Calculated properties

| Formula | Space group | Functional | Result |
|---|---|---|---|
| NpRh3H | Pm-3m, no. 221 | r²SCAN | interband ε2 (0.5 eV) 63; interband ε2 (0.75 eV) 41; interband ε2 (1 eV) 36; interband ε2 (1.25 eV) 21; interband ε2 (1.5 eV) 19; interband ε2 (2 eV) 16 |
| Nb7Mn6 | R-3m | r²SCAN | bulk modulus 134 GPa |
| La2Pd4ZnSb3 | P-4m2, no. 115 | r²SCAN | colour CIELAB (L*) 73; colour CIELAB (a*) 0.00; colour CIELAB (b*) 6; colour CIELAB (C*) 6 |
| Cs4Mg3CdF12 | R-3m, no. 166 | HSE | calculated least direct gap 7.82 eV; calculated band gap with spin-orbit coupling 7.72 eV |